First-principles data

Compound & Case & Theory & Remark & Result \\
\hline
gaseous GeF(OH)3 & name: fluorotrihydroxygermane & ωB97X-D3(BJ) & - & net Hirshfeld charge on the Ge atom 0.67 e; net Hirshfeld charge on the F atom -0.25 e; q$_{Hirshfeld}$ per OH ligand -0.14 e \\
gaseous GeCp(OH)⁻ & doublet, rearranged, anion of: (cyclopentadienyl)(hydroxo)germanium & ωB97X-D3(BJ) & - & net Hirshfeld charge on the Ge atom -0.14 e; Hirshfeld spin population ρ$_{spin}$(Ge) 0.81 \\
gaseous GeBr3I & name: tribromoiodogermane & ωB97X-D3(BJ) & - & net Hirshfeld charge on the Ge atom 0.29 e; Hirshfeld partial charge on each bromine atom -0.09 e; net Hirshfeld charge on the I atom -0.03 e \\
gaseous GeBr4 & name: germanium tetrabromide & ωB97X-D3(BJ) & - & net Hirshfeld charge on the Ge atom 0.32 e; Hirshfeld partial charge on each bromine atom -0.08 e \\
gaseous GeCl2I⁻ & singlet, anion of: dichloroiodogermyl radical & ωB97X-D3(BJ) & - & net Hirshfeld charge on the Ge atom 0.05 e; Hirshfeld partial charge on each chlorine atom -0.34 e; net Hirshfeld charge on the I atom -0.37 e \\
gaseous GeHEt2 & name: diethylhydridogermanium & ωB97X-D3(BJ) & - & net Hirshfeld charge on the Ge atom 0.23 e; charge from Hirshfeld population analysis on the lone H bound to the central Ge -0.08 e; sum of Hirshfeld atomic charges within each ethyl group -0.07 e; Hirshfeld spin population ρ$_{spin}$(Ge) 0.76; spin population (Hirshfeld) of the terminal hydrogen attached to the central germanium 0.05; Hirshfeld spin population on each ethyl ligand 0.1 \\
gaseous Ge(NHMe)(NEtMe)⁻ & doublet, anion of: (ethylmethylamido)(methylamido)germanium & ωB97X-D3(BJ) & the ion is at best metastable & net Hirshfeld charge on the Ge atom -0.24 e; Hirshfeld charge on the methylamido ligand -0.34 e; Hirshfeld charge of the ethylmethylamido group -0.42 e; Hirshfeld spin population ρ$_{spin}$(Ge) 0.77; Hirshfeld spin population on the methylamido ligand 0.10; Hirshfeld spin population of the ethylmethylamido group 0.13 \\
gaseous GeH3Cl⁺ & doublet, cation of: chlorogermane & ωB97X-D3(BJ) & - & net Hirshfeld charge on the Ge atom 0.58 e; min. signed Hirshfeld charge on one H atom 0.04 e; most positive Hirshfeld charge on a single H atom 0.09 e; net Hirshfeld charge on the Cl atom 0.24 e; Hirshfeld spin population ρ$_{spin}$(Ge) 0.15; lowest integrated spin density on a single H atom (Hirshfeld partitioning) 0.01 \\
gaseous Ge(allyl)Me3 & name: (allyl)trimethylgermane & ωB97X-D3(BJ) & - & net Hirshfeld charge on the Ge atom 0.40 e; q$_{Hirshfeld}$(allyl) -0.11 e; sum of Hirshfeld atomic charges within each CH3 ligand -0.10 e \\
gaseous GeCl2(SMe2) & name: dichloro(dimethyl sulfide)germanium & ωB97X-D3(BJ) & - & net Hirshfeld charge on the Ge atom 0.21 e; min. signed Hirshfeld charge on one Cl atom -0.24 e; most positive Hirshfeld charge on a single Cl atom -0.23 e; Hirshfeld charge on the dimethyl sulfide ligand 0.26 e \\
gaseous GeMe2(NMe2) & name: (dimethylamido)dimethylgermanium & ωB97X-D3(BJ) & - & net Hirshfeld charge on the Ge atom 0.28 e; sum of Hirshfeld atomic charges within each CH3 ligand -0.09 e; dimethylamido ligand charge (Hirshfeld) -0.11 e; Hirshfeld spin population ρ$_{spin}$(Ge) 0.63; Hirshfeld spin density on each methyl ligand 0.09; Hirshfeld spin density on the NMe2 ligand 0.18 \\